Simulation summary

Q: What does r2SCAN+rVV10 give for double perovskite Bi$_{2}$NiMnO$_{6}$ [P2$_{1}$/c]?
A: The shear modulus is 69 GPa and the Young's modulus (Y) is 184 GPa.

Task: estimate the r²SCAN result for the Ti$_{5}$Si$_{2}$C$_{3}$ MAX phase (10$\bar{1}$1) surface.
Answer: surface energy 2.33 J m⁻²